DFT results

## free-standing (110) film of 12 cation layers cut from zinc blende (F-43m) AlN, pristine surface, indexed using lattice parameters 4.4, 4.4 and 4.4 Å
r2SCAN+rVV10 results
remark: not checked against measurements
ECoN in cation layer 1 from the surface (mean of both sides): 3.0
ECoN in cation layer 2 from the surface (mean of both sides): 4.0
ECoN in cation layer 3 from the surface (mean of both sides): 4.0
ECoN in cation layer 4 from the surface (mean of both sides): 4.0
ECoN in cation layer 5 from the surface (mean of both sides): 4.0
ECoN in cation layer 6 from the surface (mean of both sides): 4.0

## reaction Mo((CH3)3CN)2(N(CH3)2)(NH)* → Mo((CH3)3CN)2(NH)* + N(CH3)2* on Mo/N-terminated β-Mo2N(001)
RPBE//rev-vdW-DF2 results
remark: this method puts whole depositions too far uphill; the program warned about an electronic state
reaction energy with each species adsorbed separately: -0.03 eV